At the MS0 level, AlZnCo2Cu2Ti2 [#115] (at the lattice parameters of Ti2Ir2Co2ZnAl) shows a calculated band gap of 0.00 eV.